When Mg5CoS6 (C2/m) is calculated with PET-OMat-S (machine-learned potential), the volume is 17.3 Å³/atom. When InGa3BP5 (R3m) (-0.75% biaxial strain in the (11-20) plane) is calculated with GW (G₀W₀@r2SCAN), the calculated smallest direct gap is 0.874 eV. We ran HSE on Ag₂SnS₂Te (Imm2) and found that its calculated band gap is 1.00 eV. We ran PBEsol+DMFT on Ni₄Cu₃ (I4/mmm) ((001)-plane biaxial strain: +0.75%) and found that its largest lasting moment of a d shell in the paramagnet is 0.290 μB, its largest instantaneous moment of a d shell is 1.014 μB and its mass enhancement of the quasiparticles is 2.125.